* TaWCo4 [Cmmm]: vdW-DF2 magnetic moment 0.41 μ_B/atom
* germanium diselenide (GeSe2) [Fdd2]: GGA-PBEsol mean atomic volume 26.9 Å^3/atom
* Pt2CuGa [Pmmm]: TM mean atomic volume 13.8 Å^3/atom
* PS [C2/c], at 3 GPa: r2SCAN+D3(BJ) calculated lowest direct bandgap 1.863 eV
* PbAg2Se2 [P-3m1]: GGA-PBEsol (remark: doubtful: the gap is so narrow that the bands may be inverted) CBM effective mass 0.10 mₑ
* BaAg2SnTe4 [I222]: SevenNet-0 (machine-learned potential) lowest zone-centre optic mode frequency (negative when imaginary) 21.43 cm-1
* potassium thioantimonite (K3SbS3) [R3m]: GGA-PBEsol static ε_r 8.7
* MgLa2SiO6 [C2/m]: DD-RSH-CAM calculated band gap E_g 6.34 eV
* Cd3Zn4Te7 [R3m]: r²SCAN (remark: without LO-TO splitting) highest phonon wavenumber at q = 0 (without LO–TO splitting) 195 cm-1
* Nb3Co4Zn [R-3m], on the lattice of Cr3Co4Zn: GGA-PBEsol lowest zone-centre optic mode frequency (negative when imaginary) 66.74 cm-1
* Cu2CdTiS4 [I-42m], -0.5% uniaxial strain along [100]: r²SCAN strain energy E_s 0.063 meV atom⁻¹, tension-positive uniaxial stress -0.199 GPa
* WSn2S5Te [P3m1]: r2SCAN+D3(BJ) ρ 5.986 g/cm3, average nearest-neighbor distance ⟨d_NN⟩ 2.601 Å, unit-cell parameter a 3.422 Å, lattice constant c 19.40 Å, average distance from the Sn site to its first coordination shell 2.548 Å
* La2RhPd [Amm2]: PET-OMat-S (machine-learned potential) heat of formation -0.78 eV per atom
* B2 cadmium oxide: r²SCAN ρ 8.745 g/cm3, average nearest-neighbor distance ⟨d_NN⟩ 2.511 Å, unit-cell parameter a 2.900 Å, shortest interatomic distance involving Cd 2.511 Å [measured: CdO (Fm-3m): density 8.15 g/cm³ (293 K, crystalline)]
* BaPbSn2F8 [Imm2]: HSE calculated band gap E_g 4.64 eV
* GaAl3N3P [Cm], -1.5% biaxial strain in the (010) plane: PET-MAD-S 1.6 (machine-learned potential) strain energy E_s 5.562 meV atom⁻¹, avg. in-plane stress (+ = tension) -4.654 GPa